Crystal	Space group	Case	Theory	Result
InLa₂O	#129	-	r²SCAN	bulk modulus 59 GPa
Ba2Re2O9	Pnma	gap: G0W0	G0W0 from r2SCAN	computed minimum direct G0W0 band gap without excitonic effects 4.75 eV
Zn2AsI	I-42d	-	r2SCAN+rVV10	calculated density 5.16 g cm⁻³; energy above the convex hull of competing phases 3 meV/atom; E_coh 2.35 eV/atom
SrMg2Cd3	P6/mmm	-	r²SCAN	formation energy -0.2 eV/atom
Bi₂Pb₃Te₆	#70	-	r²SCAN	high-frequency dielectric constant ε∞ 31.86
Pt₄BeS₅	#119	-	r²SCAN	shear elastic modulus 40 GPa; Young's modulus (Y) 108 GPa
TiCuGdLaO₆	#7	-	r2SCAN+U	formation energy -3.1 eV/atom
ZnAlON	Pca21	-	r²SCAN	magnetization M 0.0 μB per atom
SnKSb	#166	temperature: 300, bands: hse06, carriers: electrons, doping: 19	strained cells' levels (r2SCAN, without spin-orbit coupling)	electron deformation potential 2.4 eV
BiSnCs	#44	-	HSE06	computed minimum vertical gap between the valence and conduction bands 1.16 eV; computed electronic band gap Eg with SOC included 1.04 eV
PdSnTe2	I-42d	-	r2SCAN+rVV10	magnetization M 0.0 μB per atom
InKSb₃P	#62	-	r²SCAN	formation energy -0.3 eV/atom
InTe	#194	-	r2SCAN+rVV10	energy above the convex hull of competing phases 61 meV/atom; total density of states (TDOS) at EF 0.31 per eV per atom
Ba₂GeSb₂P₂	#24	-	r2SCANh	computed minimum vertical gap between the valence and conduction bands 1.17 eV; calculated density 4.87 g cm⁻³; energy above the convex hull of competing phases 104 meV/atom
Hf2Pt4InSn	P-3m1	-	r²SCAN	V/N 19 Å³ per atom
Ga₁₂BaO₁₉	#186	-	r²SCAN	magnetization M 0.0 μB per atom
Ti₄B₄CO	#160	-	r²SCAN	r2SCAN resistivity of a square wire of width 8 nm at room temperature 32.5 micro-ohm cm
Li2Cd3GeTe3Se3	P1	-	r²SCAN	V/N 28 Å³ per atom
SnCaSr₂BaSeS₄	#36	-	r2SCAN+rVV10	computed minimum vertical gap between the valence and conduction bands 1.15 eV
SrCu2O3	Cmmm	-	r2SCAN+U	computed minimum vertical gap between the valence and conduction bands 1.97 eV; computed electronic band gap Eg with SOC included 1.53 eV
InGeP	#31	-	r2SCAN, of the electrons alone, at long wavelengths	birefringence magnitude 0.043; optical refractive index 3.490
Bi2SeS2	Pnma	-	strained cells' stresses (r2SCAN+rVV10)	P-wave modulus M as provided to AMSET 53 GPa
(001)-oriented Cs₂TiSnMo₂O₁₆As₂ surface	#2	-	r²SCAN	valence band maximum below the vacuum level 5.4 eV
RbFeF6	R-3	(01-12) surface	r2SCAN+U	specific surface energy 0.2 J m-2